Computed values

formula; space group; functional; remark; result
Cu₂HfO₄; No. 88; r2SCAN meta-GGA; -; "largest local moment 0.62 μ_B; magnetization 0.00 T; FM stabilisation energy against the most favourable competing order -3 meV per magnetic atom"
InTaO; P4/nmm; r2SCAN meta-GGA; the magnetic order is undecided; "largest local moment 0.33 μ_B; magnetization 0.00 T; unsigned degree of spin polarisation at EF 0.00 %; FM stabilisation energy against the most favourable competing order 0.0 meV per magnetic atom"